Calculated properties

At the r²SCAN level, NaNdS2 in R-3m shows a first-neighbor distance r(Nd–S) of 2.85 Å and a first-neighbor distance r(Na–S) of 2.96 Å.

According to r²SCAN+U, SrV7O12 in C2/m has a first-neighbor distance r(V–O) of 1.94 Å and a first-neighbor distance r(Sr–O) of 2.67 Å.

According to r²SCAN, Sc2InS in R-3m has a first-neighbor distance r(Sc–S) of 2.55 Å and a first-neighbor distance r(Sc–In) of 3.08 Å.

According to r²SCAN+rVV10, InSnSe3 in P-1 has a first-neighbor distance r(Sn–Se) of 2.68 Å and a first-neighbor distance r(In–Se) of 2.69 Å.

According to r²SCAN, Rb3AlO3 in C2/m has a first-neighbor distance r(Al–O) of 1.76 Å and a first-neighbor distance r(Rb–O) of 2.73 Å.

At the r²SCAN+rVV10 level, CsFe2S3 in Cmcm shows a first-neighbor distance r(Fe–S) of 2.21 Å and a first-neighbor distance r(Cs–S) of 3.58 Å.

According to r²SCAN, P2Te2O9 in Cc has a first-neighbor distance r(P–O) of 1.53 Å and a first-neighbor distance r(Te–O) of 1.91 Å.

According to r²SCAN+U, elpasolite Rb2NaCrF6 has a first-neighbor distance r(Cr–F) of 1.92 Å, a first-neighbor distance r(Na–F) of 2.28 Å and a first-neighbor distance r(Rb–F) of 2.97 Å.

According to r²SCAN, CuGaCr4S8 in F-43m has a first-neighbor distance r(Cu–S) of 2.29 Å, a first-neighbor distance r(Ga–S) of 2.29 Å and a first-neighbor distance r(Cr–S) of 2.37 Å.

At the r²SCAN+U level, Ba2FeO4 in P21/c shows a first-neighbor distance r(Fe–O) of 1.78 Å and a first-neighbor distance r(Ba–O) of 2.63 Å.

At the r²SCAN level, RuAsTe in P21/c shows a first-neighbor distance r(Ru–As) of 2.43 Å and a first-neighbor distance r(Ru–Te) of 2.67 Å.

At the r²SCAN+U level, Ba3Ti2TaO9 in P-3m1 shows a first-neighbor distance r(Ti–O) of 1.98 Å, a first-neighbor distance r(Ta–O) of 2.01 Å and a first-neighbor distance r(Ba–O) of 2.84 Å.

According to r²SCAN, Zr5Al2C3 in R-3m has a first-neighbor distance r(Zr–C) of 2.26 Å and a first-neighbor distance r(Zr–Al) of 3.05 Å.

At the r²SCAN level, hexagonal yttrium oxysulfide shows a first-neighbor distance r(Y–O) of 2.26 Å and a first-neighbor distance r(Y–S) of 2.88 Å.

At the r²SCAN level, CuBeGaSe3 in Cm shows a first-neighbor distance r(Be–Se) of 2.20 Å, a first-neighbor distance r(Ga–Se) of 2.38 Å and a first-neighbor distance r(Cu–Se) of 2.39 Å.

According to r²SCAN, CoSnS in Pmn21 has a first-neighbor distance r(Co–S) of 2.20 Å and a first-neighbor distance r(Co–Sn) of 2.52 Å.

At the r²SCAN level, nitratine (sodium nitrate) shows a first-neighbor distance r(N–O) of 1.25 Å and a first-neighbor distance r(Na–O) of 2.38 Å.

According to r²SCAN+U, vanadium dioxide(B) in C2/m has a first-neighbor distance r(V–O) of 1.63 Å.

At the r²SCAN level, La2Hf2O5S2 in I4/mmm shows a first-neighbor distance r(Hf–O) of 1.93 Å, a first-neighbor distance r(La–O) of 2.60 Å and a first-neighbor distance r(La–S) of 2.96 Å.

At the r²SCAN level, LiErO2 in P21/c shows a first-neighbor distance r(Li–O) of 1.91 Å and a first-neighbor distance r(Er–O) of 2.18 Å.

According to r²SCAN, CaB2S4 in Cccm has a first-neighbor distance r(B–S) of 1.92 Å and a first-neighbor distance r(Ca–S) of 2.96 Å.

According to r²SCAN+U+rVV10, VN2F4 in P2/m has a nearest-neighbour N–N distance of 1.09 Å and a first-neighbor distance r(V–F) of 1.73 Å.

According to r²SCAN, ZnInGaS4 in I-4 has a first-neighbor distance r(Ga–S) of 2.28 Å, a first-neighbor distance r(Zn–S) of 2.34 Å and a first-neighbor distance r(In–S) of 2.48 Å.

At the r²SCAN+rVV10 level, ZnBeTe2 in Pmn21 shows a first-neighbor distance r(Be–Te) of 2.44 Å and a first-neighbor distance r(Zn–Te) of 2.61 Å.

At the r²SCAN level, dimanganese arsenide (Mn2As) in P4/nmm shows a first-neighbor distance r(Mn–As) of 2.54 Å.

According to r²SCAN, ZnCoON in P4/nmm has a first-neighbor distance r(Co–N) of 1.84 Å, a first-neighbor distance r(Co–O) of 1.99 Å and a first-neighbor distance r(Zn–N) of 2.06 Å.

According to r²SCAN+rVV10, GeP2Se6 in R3 has a first-neighbor distance r(P–Se) of 2.20 Å and a first-neighbor distance r(Ge–Se) of 2.58 Å.

According to r²SCAN+rVV10, MnTi2S6 in P-3m1 has a first-neighbor distance r(Mn–S) of 2.35 Å and a first-neighbor distance r(Ti–S) of 2.42 Å.

At the r²SCAN+rVV10 level, indium oxychloride (InOCl) in Pmmn shows a first-neighbor distance r(In–O) of 2.13 Å and a first-neighbor distance r(In–Cl) of 2.52 Å.

According to r²SCAN, vanadium pentoxide (V2O5) in C2/m has a first-neighbor distance r(V–O) of 1.57 Å.

At the r²SCAN+rVV10 level, CsPbPS4 in Pnma shows a first-neighbor distance r(P–S) of 2.03 Å, a first-neighbor distance r(Pb–S) of 2.90 Å and a first-neighbor distance r(Cs–S) of 3.45 Å.

At the r²SCAN level, MnP-type rhodium monoarsenide shows a first-neighbor distance r(Rh–As) of 2.42 Å.